1. EuCsTe$_{2}$ (P6$_{3}$/mmc, No. 194), uniaxial strain ∥ [0001]: +2.4%, transverse dimensions constant: PBEsol net magnetization 1.52 μB per atom